With rev-vdW-DF2, we obtain for SiH₄ on ruthenium(101̄5) with a Me-amd precoverage of 2.4 per nm² (1.69 nm² cell, Me-amd: N,N'-dimethylacetamidinate) (remark: this method missed its lab check on clean surfaces; an adsorbed state may be short-lived; only a state on top of the layer, and a chemisorbed one may have been missed; it may split as it lands) a chemisorption or physisorption energy (negative if bound) of -0.34 eV.
With r2SCAN+rVV10//rev-vdW-DF2, we obtain for CH3CCH adsorbed on Rh(100) (remark: the same calculation in rev-vdW-DF2 missed its lab check) a chemisorption or physisorption energy (negative if bound) of -3.62 eV and a formation energy referenced to gas-phase CH₄ and H₂ of 1.69 eV.
With optB88-vdW//rev-vdW-DF2, we obtain for EtCpH adsorbed on Ir(100) (EtCpH: 1-ethylcyclopentadiene) (remark: the same calculation in rev-vdW-DF2 missed its lab check) a chemisorption or physisorption energy (negative if bound) of -3.03 eV and a formation energy referenced to gas-phase CH₄ and H₂ of 4.05 eV.